compound	space group	system	method	remark	result
MgYPdAu	F-43m	-	WC	-	electronic DOS in a window of about ±0.2 eV centered on the Fermi energy 0.580 states/eV per atom; mean Fermi speed 6.851 10⁵ m/s
Hf2TaC2N	P3m1, No. 156	(11-20) slab, t_film = 6.4 Å	HSE12s	-	electronic DOS in a window of about ±0.2 eV centered on the Fermi energy 0.358 states/eV per atom
ScAuAgGa	-	(110) film, about 9 Å thick, with Li for the outermost Ag	DFT (r2SCAN)	doubtful: the average over energy may be far from the value at the Fermi level itself, and can even change the other way	electronic DOS in a window of about ±0.2 eV centered on the Fermi energy 0.446 states/eV per atom
Pt2PdNi4	R3m, No. 160	(11-20) slab, t_film = 6.6 Å	DFT (r2SCAN)	-	electronic DOS in a window of about ±0.2 eV centered on the Fermi energy 0.714 states/eV per atom; spin polarisation of the electronic states near the Fermi level -51.93 %; max. atomic spin moment ms 1.246 μB
ordered Zr0.5Ti0.5Si0.5Ge0.5	Pm, No. 6	(010) slab, t_film = 16.6 Å	vdW-DF3-opt2	-	electronic DOS in a window of about ±0.2 eV centered on the Fermi energy 0.506 states/eV per atom
Ba3CaMg	Cmcm, No. 63	(001) slab, t_film = 6.2 Å	hybrid DFT (HSE06)	-	electronic DOS in a window of about ±0.2 eV centered on the Fermi energy 0.981 states/eV per atom
MoIr2	Pnma	(100) surface, 9.5 Å film	DFT (r2SCAN)	-	electronic DOS in a window of about ±0.2 eV centered on the Fermi energy 0.882 states/eV per atom
AgIn5	P4/mmm, No. 123	(110) slab, t_film = 6.9 Å	DFT (r2SCAN)	doubtful	electronic DOS in a window of about ±0.2 eV centered on the Fermi energy 0.290 states/eV per atom
FeCoSn4	I422, No. 97	(100) slab, t_film = 12.6 Å	hybrid DFT (HSE06)	-	electronic DOS in a window of about ±0.2 eV centered on the Fermi energy 0.325 states/eV per atom; spin polarisation of the electronic states near the Fermi level 0.09 %; max. atomic spin moment ms 2.824 μB
TaWN	P4/nmm	(100) surface, 7.7 Å film	DFT (r2SCAN)	doubtful	electronic DOS in a window of about ±0.2 eV centered on the Fermi energy 0.563 states/eV per atom
La2Pd2In	P4/mbm	-	DFT (r2SCAN)	doubtful	electronic DOS in a window of about ±0.2 eV centered on the Fermi energy 0.540 states/eV per atom
Zr3CP	Cmcm, No. 63	-	OFR2	-	electronic DOS in a window of about ±0.2 eV centered on the Fermi energy 0.411 states/eV per atom